Relaxed structures from a DFT study of Cu on Al's site at the Al core of the 30° Shockley partial in AlAs (F-43m)

They can include metastable forms and reference structures, such as a clean host or a free molecule. Learned potentials proposed many of the starting structures, and made any amorphous part.

The defect in the dipole's cell (Al287As288Cu, charge -2), relaxed in r2SCAN:
576
Lattice="21.4726 -19.6914 0.9582 20.3661 19.6914 -0.876 0 0 16.0645" pbc="T T T"
As 12.514 9.431 -0.38
Al 28.769 10.233 -0.312
Al 14.849 10.262 -0.254
As 17.218 6.143 -0.206
As 24.188 6.129 -0.176
Al 26.502 6.941 -0.231
Al 19.543 6.957 -0.173
As 19.512 9.412 -0.186
As 26.465 9.401 -0.234
Al 21.831 10.226 -0.181
As 14.864 12.71 -0.229
Al 17.189 13.527 -0.152
Al 24.143 13.499 -0.176
Al 24.264 3.67 -0.12
As 21.832 12.684 -0.145
As 17.256 15.98 -0.061
As 24.17 15.958 -0.098
Al 15.238 0.421 0.037
Al 22.074 0.397 0.026
Al 19.578 16.8 -0.04
As 12.993 -0.457 0.126
Al 26.917 -2.871 0.218
As 31.75 -3.57 0.328
Al 13.014 -2.921 0.281
Al 10.742 -6.308 0.466
Al 31.662 -6.005 0.452
As 10.778 -3.895 0.471
As 8.4 -7.014 0.594
Al 6.098 -2.899 0.712
Cu 34.033 -2.839 0.82
As 6.149 -0.425 0.852
Al 3.906 0.444 0.96
As 41.27 -0.425 1.068
Al 38.952 0.387 1.137
As 4.235 2.888 1.208
As 34.213 -0.453 1.274
Al 6.593 3.693 1.272
As 6.655 6.152 1.372
Al 34.549 3.737 1.481
As 34.584 6.197 1.516
As 32.235 3.033 1.643
Al 9.002 6.952 1.551
Al 11.351 10.309 1.599
As 11.441 2.824 1.663
As 13.707 6.146 1.706
Al 29.959 7.003 1.661
As 29.938 9.453 1.678
As 9.597 -0.611 1.758
Al 13.764 3.69 1.782
Al 27.735 3.673 1.827
As 20.709 6.133 1.842
As 27.665 6.139 1.77
Al 23.028 6.946 1.832
Al 16.04 6.966 1.788
As 16.021 9.419 1.764
As 22.993 9.404 1.822
Al 18.346 10.239 1.82
Al 25.307 10.216 1.782
As 25.298 12.674 1.815
As 30.112 -0.43 1.919
As 18.46 2.861 1.89
As 25.425 2.855 1.892
Al 20.78 3.676 1.902
As 18.36 12.695 1.855
Al 20.678 13.513 1.874
Al 23.05 16.803 1.936
As 23.26 -0.423 2.036
Al 25.575 0.394 2.001
As 20.736 15.972 1.958
As 16.305 -0.413 2.1
Al 11.785 0.411 2.053
Al 18.611 0.409 2.052
As 18.754 -16.827 2.214
Al 21.061 -15.994 2.173
As 21.141 -13.529 2.249
Al 21.14 -6.149 2.248
As 21.079 -3.691 2.178
Al 16.438 -2.87 2.209
Al 23.401 -2.878 2.179
Al 30.466 -2.855 2.231
Al 16.523 -12.693 2.311
Al 23.461 -12.708 2.255
As 16.53 -10.233 2.334
As 23.49 -10.247 2.281
Al 18.843 -9.422 2.286
Al 25.819 -9.426 2.321
As 18.821 -6.963 2.268
As 25.812 -6.968 2.292
As 14.139 -3.705 2.308
As 28.104 -3.68 2.265
Al 32.276 0.658 2.269
Al 14.18 -6.166 2.351
Al 28.147 -6.135 2.35
Al 9.563 -3.013 2.397
As 30.501 -10.267 2.462
Al 11.894 -9.453 2.467
As 11.879 -7.002 2.498
As 32.849 -6.917 2.487
Al 7.238 -6.206 2.614
Al 35.192 -6.075 2.731
As 7.254 -3.753 2.669
Al 7.498 0.42 2.738
As 35.221 -3.655 2.751
Al 37.535 -2.912 2.927
As 2.839 -0.422 2.977
Al 0.539 0.414 3.034
As 37.805 -0.44 3.127
Al 35.488 0.376 3.18
As 7.818 2.829 3.265
As 35.67 2.868 3.458
Al 33.432 6.992 3.542
Al 10.187 3.602 3.604
As 10.183 6.083 3.588
As 12.514 9.428 3.632
Al 31.148 3.818 3.679
As 31.102 6.258 3.669
Al 12.512 6.958 3.69
Al 28.779 10.244 3.701
As 14.944 2.86 3.83
As 28.891 2.854 3.826
As 17.213 6.134 3.81
As 24.194 6.133 3.837
Al 19.54 6.952 3.843
Al 26.507 6.953 3.782
As 19.515 9.409 3.828
As 26.472 9.413 3.78
Al 14.852 10.247 3.766
Al 21.835 10.228 3.834
As 14.87 12.697 3.784
Al 24.16 13.509 3.839
As 21.951 2.856 3.918
Al 17.279 3.679 3.88
Al 24.264 3.673 3.892
As 21.846 12.689 3.868
Al 17.194 13.519 3.87
As 24.218 15.976 3.914
As 26.699 -0.422 4.043
Al 22.1 0.4 4.032
Al 29.018 0.369 3.951
As 17.269 15.975 3.966
Al 19.584 16.801 3.985
As 19.797 -0.42 4.052
Al 15.084 0.413 4.075
As 22.22 -16.813 4.174
Al 17.596 -15.996 4.235
Al 24.546 -15.982 4.181
As 17.607 -3.695 4.213
As 24.574 -3.695 4.211
Al 19.916 -2.875 4.178
Al 26.906 -2.872 4.234
As 12.746 -0.425 4.19
As 17.67 -13.525 4.303
As 24.627 -13.521 4.266
Al 19.981 -12.706 4.264
Al 26.959 -12.701 4.328
As 20.001 -10.242 4.292
As 26.998 -10.238 4.343
Al 22.322 -9.425 4.286
As 15.353 -6.973 4.343
As 22.306 -6.966 4.265
Al 17.662 -6.152 4.278
Al 24.635 -6.152 4.285
Al 12.956 -2.88 4.301
As 13.068 -10.252 4.444
Al 15.373 -9.43 4.354
Al 29.336 -9.408 4.443
As 29.352 -6.938 4.387
As 31.721 -3.579 4.353
Al 10.688 -6.148 4.49
Al 31.692 -6.055 4.462
As 10.645 -3.655 4.501
As 8.394 -6.992 4.609
Al 6.171 -2.897 4.723
Al 34.134 -2.872 4.773
As 6.436 -0.43 4.818
Al 4.09 0.414 4.945
Al 32.294 0.661 4.868
As 41.212 -0.423 5.1
Al 38.903 0.403 5.159
As 4.266 2.872 5.215
As 34.429 -0.447 5.256
Al 6.611 3.683 5.271
As 6.664 6.146 5.375
Al 34.571 3.754 5.48
As 34.591 6.208 5.537
Al 9.006 6.949 5.559
Al 11.353 10.286 5.616
As 11.396 2.793 5.704
As 32.283 2.996 5.659
As 13.695 6.125 5.725
Al 29.951 7.015 5.691
As 29.934 9.462 5.7
Al 13.74 3.663 5.808
Al 27.723 3.678 5.816
As 27.66 6.144 5.784
Al 16.034 6.947 5.806
Al 23.03 6.944 5.845
As 16.023 9.402 5.781
As 22.993 9.402 5.837
Al 18.349 10.228 5.835
Al 25.307 10.212 5.799
As 25.294 12.668 5.835
As 18.465 2.86 5.902
As 25.415 2.857 5.906
Al 20.785 3.675 5.916
As 20.711 6.131 5.856
As 18.369 12.685 5.868
Al 20.687 13.509 5.886
Al 23.064 16.808 5.94
As 30.285 -0.364 5.959
Al 18.625 0.408 6.034
Al 25.54 0.396 6.03
As 20.753 15.97 5.969
As 16.325 -0.42 6.052
As 23.235 -0.425 6.064
As 18.745 -16.819 6.23
Al 21.057 -15.989 6.19
As 21.075 -3.692 6.201
Al 16.438 -2.876 6.207
Al 23.396 -2.879 6.199
As 21.138 -13.525 6.265
Al 16.53 -12.69 6.326
Al 23.459 -12.699 6.272
As 23.493 -10.238 6.297
Al 18.844 -9.421 6.306
Al 25.824 -9.418 6.34
As 18.82 -6.962 6.29
As 25.824 -6.957 6.308
Al 21.139 -6.15 6.268
As 14.139 -3.712 6.285
As 28.13 -3.663 6.274
Al 30.474 -2.8 6.291
Al 11.655 0.395 6.272
As 16.532 -10.231 6.356
As 11.881 -7.007 6.444
Al 14.183 -6.171 6.351
Al 28.161 -6.126 6.37
As 30.501 -10.269 6.476
Al 11.893 -9.457 6.45
As 32.843 -6.934 6.518
Al 7.234 -6.218 6.642
Al 9.535 -3.009 6.634
Al 35.191 -6.143 6.744
As 7.232 -3.77 6.723
As 35.228 -3.686 6.856
Al 37.577 -2.885 6.939
As 2.871 -0.414 6.923
Al 0.566 0.417 7.004
Al 7.365 0.445 6.96
As 37.766 -0.42 7.179
As 9.538 -0.602 7.257
Al 35.453 0.422 7.298
As 7.779 2.864 7.303
As 35.662 2.888 7.478
Al 10.165 3.619 7.634
As 10.175 6.095 7.607
Al 33.425 7.001 7.559
Al 31.13 3.752 7.668
As 31.11 6.21 7.673
Al 12.51 6.956 7.707
As 12.515 9.425 7.651
Al 28.768 10.235 7.721
As 14.966 2.861 7.843
As 28.859 2.878 7.831
As 17.221 6.136 7.826
Al 26.501 6.942 7.801
As 19.517 9.407 7.846
As 26.465 9.401 7.799
Al 14.855 10.237 7.776
As 14.879 12.695 7.8
Al 29.042 0.422 7.912
As 21.947 2.854 7.938
Al 17.29 3.686 7.892
Al 24.262 3.671 7.912
As 24.187 6.129 7.856
Al 19.545 6.952 7.859
Al 21.835 10.223 7.851
As 21.838 12.681 7.887
Al 17.21 13.512 7.88
Al 24.148 13.498 7.856
As 24.177 15.958 7.934
As 26.731 -0.413 8.031
As 17.277 15.971 7.974
Al 19.605 16.802 7.995
As 19.759 -0.416 8.076
Al 15.238 0.42 8.069
Al 22.072 0.398 8.057
As 22.228 -16.812 8.181
Al 24.556 -15.984 8.186
As 17.587 -3.689 8.23
As 24.587 -3.69 8.222
Al 19.899 -2.872 8.194
Al 26.92 -2.865 8.248
As 12.993 -0.458 8.158
Al 17.603 -15.997 8.258
As 17.669 -13.528 8.322
As 24.63 -13.523 8.273
Al 19.981 -12.707 8.283
Al 26.965 -12.712 8.338
As 20.004 -10.244 8.308
Al 22.324 -9.425 8.303
As 22.312 -6.965 8.281
Al 17.649 -6.149 8.296
Al 24.64 -6.148 8.301
Al 13.014 -2.922 8.313
As 26.999 -10.246 8.357
Al 15.362 -9.426 8.371
As 15.336 -6.966 8.363
As 29.346 -6.945 8.408
As 31.695 -3.593 8.394
As 13.046 -10.23 8.462
Al 29.336 -9.418 8.462
Al 10.742 -6.308 8.498
Al 31.684 -6.073 8.498
As 10.778 -3.895 8.503
As 8.4 -7.013 8.627
Al 6.104 -2.898 8.744
Al 34.058 -2.825 8.858
As 6.15 -0.424 8.884
Al 3.907 0.445 8.993
As 41.277 -0.423 9.101
Al 38.967 0.401 9.169
As 4.236 2.889 9.241
As 34.218 -0.378 9.27
Al 6.594 3.693 9.305
As 6.654 6.152 9.404
Al 34.547 3.737 9.515
As 34.582 6.194 9.548
Al 9.001 6.947 9.584
Al 11.352 10.28 9.639
As 11.44 2.823 9.696
As 32.238 3.013 9.673
As 13.708 6.142 9.739
Al 29.957 7.002 9.693
As 29.937 9.452 9.711
As 9.597 -0.611 9.79
Al 13.764 3.687 9.814
As 27.663 6.139 9.803
Al 16.043 6.956 9.819
As 16.026 9.409 9.794
Al 25.307 10.216 9.815
As 25.299 12.674 9.848
As 18.459 2.86 9.924
As 25.422 2.856 9.924
Al 20.78 3.676 9.935
Al 27.731 3.674 9.861
As 20.709 6.132 9.875
Al 23.027 6.946 9.865
As 22.993 9.404 9.856
Al 18.351 10.232 9.851
As 18.368 12.688 9.889
Al 20.686 13.51 9.905
As 30.084 -0.436 9.953
Al 25.568 0.396 10.034
As 20.747 15.97 9.993
Al 23.058 16.803 9.969
As 16.305 -0.413 10.132
As 23.256 -0.423 10.067
Al 11.786 0.41 10.085
Al 18.611 0.409 10.085
As 18.757 -16.821 10.246
Al 21.068 -15.992 10.205
As 21.076 -3.692 10.208
Al 16.437 -2.87 10.241
Al 23.397 -2.878 10.208
As 21.141 -13.528 10.281
Al 16.524 -12.697 10.343
Al 23.463 -12.708 10.288
As 23.491 -10.246 10.314
Al 18.842 -9.425 10.318
As 18.82 -6.965 10.299
As 25.813 -6.968 10.324
Al 21.138 -6.15 10.28
As 14.138 -3.705 10.341
As 28.102 -3.687 10.297
Al 30.441 -2.841 10.349
As 16.529 -10.237 10.366
Al 25.82 -9.427 10.356
Al 14.179 -6.166 10.384
Al 28.148 -6.143 10.396
Al 9.564 -3.013 10.43
Al 32.22 0.656 10.351
As 30.498 -10.271 10.498
Al 11.892 -9.453 10.5
As 11.878 -7.001 10.53
As 32.843 -6.939 10.542
Al 7.238 -6.205 10.647
As 7.255 -3.753 10.703
Al 35.193 -6.151 10.761
As 35.235 -3.696 10.848
Al 7.499 0.419 10.771
Al 37.588 -2.897 10.954
As 2.839 -0.422 11.01
Al 0.54 0.415 11.073
As 37.815 -0.436 11.157
Al 35.504 0.355 11.279
As 7.818 2.828 11.298
As 35.663 2.85 11.485
Al 10.187 3.601 11.636
As 10.182 6.081 11.621
Al 33.431 6.989 11.577
Al 31.148 3.809 11.716
As 31.102 6.25 11.698
Al 12.512 6.953 11.724
As 12.514 9.421 11.672
Al 28.778 10.245 11.733
As 17.213 6.134 11.845
Al 26.506 6.953 11.815
As 26.471 9.413 11.813
Al 14.852 10.24 11.789
As 14.872 12.689 11.817
As 14.944 2.86 11.863
As 28.888 2.851 11.858
Al 17.278 3.679 11.914
Al 24.262 3.673 11.926
As 24.193 6.133 11.871
Al 19.539 6.952 11.877
As 19.515 9.409 11.863
Al 21.835 10.228 11.868
As 21.846 12.688 11.904
Al 17.195 13.518 11.897
Al 24.16 13.509 11.873
As 24.218 15.975 11.949
Al 29.005 0.366 12.005
As 21.95 2.856 11.951
As 17.262 15.972 12.002
Al 19.58 16.798 12.011
As 19.796 -0.42 12.085
As 26.69 -0.426 12.074
Al 15.084 0.413 12.108
Al 22.099 0.4 12.066
As 22.22 -16.813 12.208
Al 24.547 -15.983 12.215
As 17.606 -3.696 12.244
As 24.567 -3.698 12.236
Al 19.915 -2.876 12.21
As 12.746 -0.425 12.223
Al 17.595 -16.006 12.272
As 17.665 -13.534 12.337
As 24.626 -13.523 12.299
Al 19.977 -12.711 12.298
As 19.998 -10.247 12.324
Al 22.319 -9.429 12.318
As 22.303 -6.969 12.296
Al 17.661 -6.154 12.31
Al 24.631 -6.155 12.319
Al 12.956 -2.88 12.334
Al 26.896 -2.877 12.273
Al 26.959 -12.703 12.361
As 26.997 -10.24 12.376
Al 15.373 -9.432 12.387
As 15.352 -6.975 12.375
As 29.349 -6.942 12.428
As 31.711 -3.582 12.419
As 13.067 -10.255 12.476
Al 29.335 -9.412 12.483
Al 10.688 -6.147 12.523
Al 31.689 -6.063 12.527
As 10.645 -3.655 12.535
As 8.393 -6.991 12.642
Al 6.171 -2.897 12.757
Al 34.121 -2.885 12.915
As 6.436 -0.431 12.851
Al 32.291 0.638 12.944
Al 4.089 0.413 12.979
As 41.204 -0.426 13.132
Al 38.892 0.396 13.225
As 4.265 2.871 13.248
As 34.429 -0.456 13.325
Al 6.61 3.682 13.304
As 6.663 6.144 13.408
Al 34.571 3.742 13.523
As 34.589 6.199 13.566
Al 9.004 6.948 13.593
As 11.396 2.794 13.737
As 32.281 2.986 13.693
Al 29.951 7.013 13.721
As 29.934 9.461 13.729
Al 11.349 10.297 13.653
Al 13.74 3.664 13.841
As 13.695 6.126 13.76
As 27.66 6.143 13.816
Al 16.031 6.956 13.838
As 16.017 9.412 13.814
Al 25.306 10.212 13.832
As 18.465 2.861 13.936
As 25.415 2.855 13.938
Al 20.785 3.676 13.95
Al 27.723 3.677 13.852
As 20.71 6.132 13.89
Al 23.029 6.945 13.879
As 22.992 9.402 13.871
Al 18.344 10.234 13.867
As 18.361 12.69 13.903
As 25.293 12.669 13.869
Al 20.679 13.511 13.918
As 30.272 -0.393 13.991
As 20.742 15.971 14.001
Al 23.055 16.807 13.972
As 16.326 -0.42 14.085
As 23.235 -0.426 14.096
Al 18.625 0.409 14.068
Al 25.54 0.394 14.068
Al 21.053 -15.993 14.224
As 21.074 -3.694 14.232
Al 16.439 -2.876 14.24
Al 23.395 -2.881 14.231
As 18.741 -16.824 14.267
As 21.135 -13.528 14.298
Al 23.455 -12.702 14.305
As 23.488 -10.242 14.329
Al 18.843 -9.423 14.338
As 18.819 -6.964 14.322
As 25.815 -6.964 14.339
Al 21.137 -6.151 14.3
As 14.14 -3.712 14.318
As 28.106 -3.67 14.298
Al 11.655 0.396 14.305
Al 16.528 -12.694 14.361
As 16.53 -10.234 14.388
Al 25.818 -9.423 14.374
Al 14.184 -6.171 14.383
Al 28.15 -6.13 14.413
Al 30.463 -2.841 14.398
As 30.5 -10.272 14.511
Al 11.893 -9.457 14.483
As 11.881 -7.008 14.476
As 32.845 -6.933 14.562
Al 7.233 -6.218 14.675
Al 9.535 -3.009 14.668
Al 35.192 -6.097 14.77
As 7.231 -3.77 14.757
As 35.183 -3.689 14.947
Al 37.501 -2.91 14.969
As 2.867 -0.415 14.954
Al 0.559 0.412 15.039
Al 7.365 0.445 14.993
As 37.74 -0.436 15.219
As 9.538 -0.602 15.289
As 7.779 2.864 15.335
Al 35.418 0.404 15.423
As 35.665 2.886 15.511
As 10.175 6.096 15.64
Al 33.427 7 15.592
Al 10.164 3.621 15.667
Al 31.129 3.756 15.705
As 31.111 6.213 15.701
Al 12.509 6.964 15.74
As 14.967 2.862 15.876
As 28.86 2.876 15.862
Al 17.288 3.691 15.925
Al 29.055 0.418 15.954
As 21.948 2.854 15.97
As 19.76 -0.417 16.109
As 26.737 -0.416 16.064
As 22.225 -16.815 16.214
Al 24.552 -15.987 16.218
Al 19.902 -2.872 16.227
Al 17.596 -15.995 16.295
As 24.626 -13.527 16.305
Al 19.98 -12.706 16.316
As 20.004 -10.243 16.341
Al 22.323 -9.425 16.336
As 22.31 -6.966 16.313
Al 17.65 -6.149 16.328
Al 24.637 -6.149 16.334
As 17.589 -3.689 16.263
As 24.582 -3.691 16.255
As 17.67 -13.525 16.356
Al 26.961 -12.716 16.37
As 26.993 -10.253 16.389
Al 15.362 -9.426 16.404
As 15.337 -6.965 16.395
As 29.342 -6.955 16.437
As 13.048 -10.231 16.492
Al 29.327 -9.417 16.494
